Calculated properties

Task: estimate the SevenNet-0 (machine-learned potential) result for PbSnCdSe3 (P21/m).
Answer: E<sub>f</sub> -0.48 eV per atom

Task: estimate the r2SCAN result for GeSnO<sub>2</sub>Br<sub>2</sub> (P4mm).
Answer: mean density of states in a window of roughly ±0.2 eV centred on E<sub>F</sub> 0.498 states/eV per atom

Q: What does HSE06+BSE give for uranium bismuth oxide (UBi<sub>2</sub>O<sub>6</sub>) (P-3m1) (biaxially strained by +1% in the (0001) plane) (remark: doubtful)?
A: The binding energy of the first direct exciton is 0.322 eV and the n<sub>BSE</sub>(589 nm) is 2.763.

Q: What does r2SCAN give for hafnium aluminum carbide (Hf<sub>2</sub>Al<sub>2</sub>C) (R-3m)?
A: The mean density of states in a window of roughly ±0.2 eV centred on E<sub>F</sub> is 0.464 states/eV per atom.

Q: What does PBEsol give for barium bismuth tantalum oxide (Ba<sub>2</sub>BiTaO<sub>6</sub>) (C2/m) (uniaxial strain ε = -4.5% along [010]) (remark: doubtful)?
A: The hole effective mass (harmonic mean over directions) is 0.434 m_e.

Task: estimate the EAM (force field) result for the Co-Ni-Pt compound Co<sub>4</sub>Ni<sub>3</sub>Pt (P2/m).
Answer: bulk modulus B<sub>0</sub> 184 GPa

Task: estimate the PBEsol result for the Ni-Ag-In compound NiAgIn<sub>2</sub> (P2<sub>1</sub>/m) (cell parameters taken from NiAgSn<sub>2</sub>).
Answer: mean density of states in a window of roughly ±0.2 eV centred on E<sub>F</sub> 0.529 states/eV per atom

Task: estimate the LDA result for C<sub>10</sub>H<sub>10</sub>Au<sub>2</sub>Cl<sub>2</sub>N<sub>2</sub>S<sub>2</sub> (P-1) (remark: doubtful: it includes the strain energy of another functional's geometry).
Answer: E<sub>f</sub> -0.04 eV per atom

Q: What does r2SCAN give for the Sc-Pd-Ni-Ga compound ScPdNiGa (P6<sub>3</sub>mc)?
A: The volumetric mass density is 7.419 g/cm3, the average distance from each atom to its closest neighbor is 2.560 Å, the lattice parameter a is 4.162 Å, the lattice constant c is 8.350 Å and the average distance from the Pd site to its 11 nearest neighbors is 2.719 Å.

Q: What does HSE06 give for the Ag-Au-In compound AgAuIn<sub>4</sub> (P-6m2)?
A: The theoretical band gap is 0.00 eV.

Q: What does HSE06 give for hafnium chromium nitride (Hf<sub>3</sub>CrN<sub>4</sub>) (R-3m)?
A: The maximum site-projected spin moment is 2.357 Bohr magnetons.

Task: estimate the r2SCAN result for AgSbSe (Pnma) (uniaxial strain ε = +1.6% along [001]).
Answer: V/N 29.6 Å³/atom

Q: What does SevenNet-l3i5 (machine-learned potential) give for Hf5MoIr4 (P4/mmm) (remark: without LO-TO splitting)?
A: The top zone-centre optical mode is 178 cm-1.

Task: estimate the HSE06 result for tetragonal GaAsS₄ (I4̄, No. 82).
Answer: V/N 24.8 Å³/atom

Q: What does r2SCAN give for MgCu<sub>7</sub>S<sub>5</sub>Se<sub>3</sub> (P3m1) (biaxially strained by +1% in the (0001) plane)?
A: The V/N is 19.1 Å³/atom.

Task: estimate the HSE12 result for ScOCl (Pmmn).
Answer: theoretical lowest direct bandgap 6.485 eV and hole effective mass (harmonic mean over directions) 0.883 m_e

Q: What does HSE06 give for In<sub>5</sub>GaP<sub>4</sub>Sb<sub>2</sub> (Pmm2)?
A: The theoretical lowest direct bandgap is 0.562 eV.

Task: estimate the HSE06+D3 result for Hf<sub>4</sub>O<sub>4</sub>TeS<sub>3</sub> (Amm2).
Answer: volumetric mass density 8.514 g/cm3, average distance from each atom to its closest neighbor 2.340 Å, lattice parameter a 3.451 Å, b 6.893 Å and lattice constant c 16.43 Å

Q: What does HSE06 give for lanthanum iron rhodium oxide (La<sub>2</sub>FeRhO<sub>6</sub>) (R-3)?
A: The theoretical band gap is 2.43 eV.

Q: What does PBEsol give for AuCu3-type PuAl<sub>3</sub> (remark: doubtful: the result may have an error that comes from the set-up or the analysis)?
A: The maximum site-projected spin moment is 4.831 Bohr magnetons.

Q: What does r²SCAN+rVV10 give for α-KrF<sub>2</sub> (under 4 GPa pressure)?
A: The V/N is 15.1 Å³/atom.

Task: estimate the PBEsol result for iron aluminum germanide (Fe<sub>3</sub>Al<sub>2</sub>Ge) (P-3m1).
Answer: polycrystalline shear modulus in the Voigt-Reuss-Hill approximation 118.5 GPa, Hill Young's modulus E<sub>H</sub> 298.0 GPa, C11 381.8 GPa, C12 128.9 GPa, C13 105.7 GPa and C33 395.7 GPa

Task: estimate the r2SCAN result for VCoSb (F-43m) (spins tetrahedral).
Answer: maximum site-projected spin moment 1.501 Bohr magnetons and relative energy (FM start = 0) 39.41 meV per V atom

Q: What does PBEsol+DMFT give for the Hf-Mn-Au compound HfMnAu<sub>6</sub> (C2/m)?
A: The max. long-lived d moment (PM state) is 3.871 Bohr magnetons and the max. d-shell μ<sub>inst</sub> is 3.949 Bohr magnetons.

Task: estimate the LDA result for calcium magnesium telluride (Ca<sub>2</sub>MgTe<sub>3</sub>) (Immm).
Answer: V/N 28.6 Å³/atom

Task: estimate the PET-OMat-S (machine-learned potential) result for the Pt-Pd-Pb compound PtPdPb<sub>4</sub> (P4/mmm).
Answer: E<sub>f</sub> -0.16 eV per atom

Task: estimate the r2SCAN result for cesium potassium indium fluoride (CsKIn<sub>2</sub>F<sub>6</sub>) (R3) (biaxially strained by +1.6% in the (10-10) plane).
Answer: lattice constant c 15.79 Å, volumetric mass density 4.299 g/cm3, average distance from each atom to its closest neighbor 2.290 Å, shortest F–X distance (X in the first shell) 2.090 Å, maximum first-shell F–neighbour separation r<sub>max</sub> 2.107 Å and strain component in the direction normal to (10-10) -1.924 %

Q: What does PBEsol give for the V-Ni-Pd compound V<sub>2</sub>Ni<sub>3</sub>Pd<sub>3</sub> (Fmmm)?
A: The lowest Γ-point phonon frequency excluding acoustic modes (imaginary reported as negative) is 71.45 cm-1.

Task: estimate the r²SCAN+rVV10 result for C<sub>4</sub>H<sub>5</sub>BrClN<sub>3</sub> (P-1).
Answer: electron effective mass m* 3.72 m_e

Q: What does PBEsol give for the Nb-Cr-W compound NbCrW (P-4m2)?
A: The mean density of states in a window of roughly ±0.4 eV centred on E<sub>F</sub> is 1.030 states/eV per atom.

Q: What does PBEsol give for chromium carbide (CrC<sub>2</sub>) (P6/mmm) (remark: not the ground state)?
A: The orbital magnetic moment of the most magnetic element is -0.004 Bohr magnetons.

Q: What does PBEsol give for hafnium copper fluoride (HfCuF<sub>6</sub>) (R-3m) (cell parameters taken from HfAgF<sub>6</sub>)?
A: The magnetic moment per atom is 0.12 μB per atom.